Within HSE06, a pair made of a B-on-C substitution and a Mg-on-Si substitution (BC–MgSi) in 4H-SiC (kk configuration on the C and Si sublattices, M = 2 μ_B (q = +1) and 1 μ_B (q = 0), metastable structure at q = 0) (remark: one charge is never the lowest (negative U); such barriers missed their lab check, and real ones can be far lower) is found to have a Marcus barrier for electron capture in charge state +1 of 0.13 eV. A pair made of Bi at a substitutional site and Ni in an interstitial position ($\mathrm{Bi_{Si}}$–$\mathrm{Ni_{i}}$) in c-Si (μ$_{tot}$(q = +1) = 0 μB, μ$_{tot}$(q = 0) = 1 μB) was studied in DD-r²SCAN (remark: the pair isn't bound at some charges; such barriers missed their lab check, and real ones can be far lower), where its Marcus barrier for electron capture in charge state +1 equals 0.20 eV.